Computed values

DFT (r2SCAN) gives Cr4Hf2Ge3C3 in C2/c, No. 15 a volume of 12.8 Å³/atom.